gaseous NiMe⁻, triplet, anion of: methylnickel
functional: ωB97X-D3(BJ)
remark: a ground state's spin is unsure
zero-point vibrational energy (ZPVE): 0.903 eV
min. harmonic vib. freq.: 432 cm⁻¹
max. harmonic vib. freq.: 3047 cm⁻¹

NaCl-type MgO with 2 Be substituted for Mg per 16 formula units, +2% biaxially strained (111) film modeled by one SQS, P1 space group, pseudocubic axes ordered a ≤ b ≤ c
functional: LDA
remark: the same calculation in PBEsol on the r2SCAN+rVV10 structure missed its lab check
a-axis high-frequency permittivity ε_∞: 3.16
ε_∞ along b: 3.16
ε_∞ along c: 3.18

Al3Sc (L12, Cu3Au structure type), Σ5 (210)[001] symmetric tilt GB, Zn on Al site, energetically preferred site, 1.12 nm² of boundary area per solute atom
functional: r2SCAN
shortest Zn-Al distance from the solute: 2.51 Å
shortest Zn-Sc distance from the solute: 2.85 Å
Bader charge on the Zn solute atom: -1.40 e
Voronoi volume V_V of solute Zn: 16.6 Å3

InGaZnO4 in the amorphous phase, O atom (bonded to 1 In, 2 Ga and 1 Zn; 3.50 Å from the defect) at interstitial H (charge +1; as a hydroxyl; nearest metals Zn at 2.2 Å, Zn at 2.4 Å, Zn at 2.7 Å, In at 2.7 Å and In at 2.9 Å)
functional: r2SCAN
remark: not checked against measurements; a learned potential made the glass; without the cell's charged background, about 0.2 eV higher per unit of positive charge; with the core hole its sign may differ
O 1s XPS binding energy shift (initial-state approximation) referenced to the mean of all O sites in the defect-free film: 0.20 eV
O 1s binding energy shift without final-state effects, relative to the same atom in the absence of the defect: 0.45 eV